Calculated properties

* zircon-type ZrSiO4, Zr-site La adjacent to a H interstitial, defect charge -1, electron spin 1/2, point symmetry ~C1: HSE06 hybrid DFT (remark: this charge is never the stable one) total hydrogen spin population 0.02 electrons, total lanthanum spin population 0.00 electrons, total oxygen spin population 0.21 electrons, total silicon spin population 0.02 electrons, total zirconium spin population 0.75 electrons